First-principles data

[r²SCAN+rVV10//rev-vdW-DF2] CuAl (C2/m), (310) surface, outer planes as cut: Cu/Cu/Al/Cu at depths of 0.0/0.3/0.5/0.8 Å, axes: 12.1 × 4.1 × 6.9 Å (remark: not checked against measurements): E_surf (at mid-range chemical potentials) = 2.1 J m-2
[LDA on r²SCAN+rVV10 geometries] antipolar Pbca HfO2 (211) slab in vacuum (5 cation layers), indexed on a 10.0 × 5.2 × 5.0 Å cell, with 8 H2O taken up on each face per 89 Å² cell (remark: the same calculation in r2SCAN+rVV10 missed its lab check): E_surf (mean of both faces, relative to the crystal and free H2O at 0 K) = -0.7 J m-2, average adsorption energy E_ads per H2O molecule, referenced to the clean slab (negative if favourable) = -1.583 eV
[HSE06 on r²SCAN+rVV10 geometries] Pca2_1 ZrO2 (011) slab in vacuum (8 cation layers), polar axis c, with 1 × (OH⁻ added on the positive face and H⁺ added on the negative face) per 38 Å² cell (remark: not checked against measurements): E_surf (mean of both faces, relative to the crystal and free H2O at 0 K) = 1.0 J m-2, E_rel w.r.t. monoclinic P21/c bulk and H2O(g) at 0 K = 371.5 meV per cation, energy of the parent bulk crystal relative to the bulk monoclinic (P21/c) phase = 62.7 meV per cation
[r²SCAN+rVV10] Pca2_1 Hf0.5Zr0.5O2 (001) slab in vacuum (3 cation layers), polar axis c, Hf and Zr in alternate planes, with 1 × (F⁻ added on the positive face and O replaced by F on the negative face) per 26 Å² cell (remark: not checked against measurements): E_surf (mean of both faces, relative to the crystal and free HF and H2O at 0 K) = 1.3 J m-2, total energy referenced to the monoclinic (P21/c) bulk crystal and isolated HF and H2O at T = 0 K = 729.8 meV per cation, energy of the parent bulk crystal relative to the bulk monoclinic (P21/c) phase = 39.3 meV per cation, total-energy change from the pristine slab per charge pair introduced at the surfaces, with HF as reactant and H2O as product (negative = exothermic) = -4.259 eV, vacuum level (VL) offset of the +P face with respect to the −P face = -1.34 eV, IE shift vs. bare film (from bulk Ev, avg. of both faces) = -0.01 eV
[PBEsol on r²SCAN+rVV10 geometries] isolated Al2O3(100) slab of 6 cation layers built from the θ phase (C2/m), indexed on a 11.8 × 2.9 × 5.6 Å cell, 2×1 cell, with 5 H2O taken up on each face per 33 Å² cell (remark: the same calculation in r2SCAN+rVV10 missed its lab check): E_surf (mean of both faces, relative to the crystal and free H2O at 0 K) = -1.1 J m-2, average adsorption energy E_ads per H2O molecule, referenced to the clean slab (negative if favourable) = -0.761 eV
[LDA on r²SCAN+rVV10 geometries] substrate-free film of 6 cation layers cut parallel to (10-10) from a wurtzite-type ZnO crystal (P63mc), 2×1 cell, with 1 H2O taken up on each face per 34 Å² cell (remark: the same calculation in r2SCAN+rVV10 missed its lab check): E_surf (mean of both faces, relative to the crystal and free H2O at 0 K) = 0.4 J m-2, average adsorption energy E_ads per H2O molecule, referenced to the clean slab (negative if favourable) = -1.518 eV
[rev-vdW-DF2] VSi2(10-13) surface (P6_222), outer planes as cut: V/Si2/Si/V2 at depths of 0.0/0.3/0.6/0.9 Å (remark: not checked against measurements): E_surf (at mid-range chemical potentials) = 2.7 J m-2, E_surf (Si-poor limit) = 2.6 J m-2, E_surf (Si-rich limit) = 2.7 J m-2
[RPBE on rescaled PBEsol geometries] Ta (Im-3m), (7 7 -2) surface, unreconstructed, vicinal to (110) (remark: not checked against measurements): E_surf = 2.4 J m-2
[r²SCAN+rVV10] substrate-free (010) film of beta-Ga2O3 (C2/m) made up of 7 cationic layers, indexed on a 12.2 × 3.0 × 5.8 Å cell, bare (remark: not checked against measurements; it may have no barrier to the lower form; only metastable): E_surf (mean of both faces) = 1.9 J m-2, energy relative to the bulk β (C2/m) phase = 597.0 meV per cation, ΔE above the lowest-energy configuration found for the same film = 31 meV per cation, absolute vacuum-level difference between the two surfaces = 0.19 eV
[one-shot HSE06 on r²SCAN+rVV10 orbitals and geometries] c-CeO2(111) (fluorite, Fm-3m, free-standing slab, 2 cation layers), bare (remark: not checked against measurements): E_surf (mean of both faces) = 0.8 J m-2, energy relative to the bulk cubic (fluorite, Fm-3m) phase = 637.7 meV per cation
[one-shot HSE06 on r²SCAN+rVV10 orbitals and geometries] free-standing GeO2 in the rutile structure (P42/mnm, (001) slab, thickness = 16 cation layers), bare (remark: not checked against measurements): E_surf (mean of both faces) = 2.2 J m-2, E − E_bulk(rutile, P42/mnm) = 330.9 meV per cation
[LDA on r²SCAN+rVV10 geometries] free-standing TiO2 in the rutile structure (P42/mnm, (110) slab, thickness = 4 cation layers), 2×1 cell, with 2 HF taken up on each face per 38 Å² cell (remark: not checked against measurements): E_surf (mean of both faces, relative to the crystal and free HF at 0 K) = -0.5 J m-2, average adsorption energy E_ads per HF molecule, referenced to the clean slab (negative if favourable) = -1.520 eV
[rev-vdW-DF2] TiSi (Pnma), (110) surface, outer planes as cut: Si/Ti/Ti/Si at depths of 0.0/0.4/0.9/1.3 Å, axes: 6.5 × 3.6 × 5.0 Å (remark: not checked against measurements): E_surf = 2.1 J m-2
[one-shot HSE06 on r²SCAN+rVV10 orbitals and geometries] free-standing (100) film of 2 cation layers cut from body-centred tetragonal (P42/mnm) GaN, indexed on a 5.5 × 5.5 × 3.2 Å cell, bare (remark: not checked against measurements): E_surf (mean of both faces) = 1.0 J m-2, E − E_bulk(wurtzite, P63mc) = 671.8 meV per cation, energy of the crystal that it was cut from relative to the bulk wurtzite (P63mc) phase = 104.0 meV per cation
[rev-vdW-DF2] HfSi(201) surface (Pnma), outer planes as cut: Hf/HfSi/Si/Si at depths of 0.0/0.6/1.2/1.5 Å, axes: 6.9 × 3.8 × 5.2 Å (remark: not checked against measurements): E_surf = 2.5 J m-2
[r²SCAN+rVV10//rev-vdW-DF2] ScSi(131) surface (Cmcm), outer planes as cut: Si2/Sc/Sc/Si2 at depths of 0.0/0.4/1.7/2.1 Å, axes: 4.0 × 9.9 × 3.7 Å (remark: not checked against measurements): E_surf (at mid-range chemical potentials) = 2.1 J m-2